AlN (wurtzite), Sc content 8.33% of cation sites, (0001) thin film under -1% biaxial strain, one quasirandom Al₄₄Sc₄N₄₈ supercell; r²SCAN+rVV10; cell volume per cation 21.04 Å^3; c/a 1.615; average internal parameter u 0.3809; mean in-plane stress (tensile positive) -4.6 GPa